{"compound": "gas-phase reaction BH2(OiPr) → BH3 + Me2CO", "method": "CCSD(T)//PBE0-D3(BJ)", "remark": "not checked against measurements; the saddle lies below the separated products", "single-step enthalpy barrier at 298 K [kJ/mol]": 192.6}